Computed values

r²SCAN, with a core hole gives popovite (Cu5O10As2) an average O 1s core-electron binding energy (CEBE) in the core-hole approach of 529.86 eV and a largest O 1s core-level shift between any two sites of 1.15 eV.